interstitial C at the Σ3 (111)[11̄0] symmetric tilt grain boundary in fluorite NiSi₂, area per solute atom of 0.88 nm² by RPBE (remark: not checked against measurements) -> segregation energy from an interstitial site in bulk NiSi2 (negative if bound) (most stable site) -1.21 eV